Q: What does HSE06 ΔSCF on r²SCAN geometries give for the O vacancy in rutile SnO2 in P4_2/mnm (charge 0, atom: Sn with 5 O at 2.07 to 2.08 Å, 2.0 Å from the defect) (remark: such values missed their lab check, which had only other elements)?
A: The core-level Sn 3d binding-energy shift (relative to the perfect crystal) is -0.50 eV.